Simulation summary

Formula, Space group, Method, V/N [Å³ per atom]
TiRhPt6BeSi, I4mm, DFT (r2SCAN), 14.6
Ag2Te3, Fdd2, r²SCAN+rVV10, 26.4
Zr8Al4C11, R-3m, DFT (r2SCAN), 12.6
Zn2SnS4, I-4, DFT (r2SCAN), 22.4
AgCoPtO4, Imma, DFT (r2SCAN), 11.4
HfGeAs, P4/nmm, DFT (r2SCAN), 18.4
PdRb6H2, I4/mmm, r²SCAN+rVV10, 48.8
Bi2CaO4, Pbam, r²SCAN+rVV10, 18.4